DFT results

The coherent twin boundary on (111) in C [Fd-3m] (with 2×10²⁰ free holes per cm³) was studied in HSE06 on r2SCAN geometries (remark: not checked against measurements; the cell has little or no gap), where its fault energy equals 133 mJ/m².